Simulation summary

We ran Hartree-Fock on Sr on the K site (Sr_K) in K4AuCuAs2 [C2/m, monoclinic] (1 in 16) (remark: doubtful: the cells may be in different spin or electronic states, so their differences needn't come from the stated change) and found that its calculated largest Eg near the Fermi energy is 3.925 eV and its calculated ε(lowest unoccupied) − ε(highest occupied) is 3.925 eV. When V2W6CN7 [P3m1, trigonal] is calculated with hybrid DFT (HSE06), the formation energy from the elements is -0.42 eV atom⁻¹.